Simulation summary

- gaseous GaCl3(NCMe)⁺, doublet, cation of: (acetonitrile)trichlorogallium: ωB97X-D3(BJ) largest chlorine–gallium–nitrogen bond angle 111 deg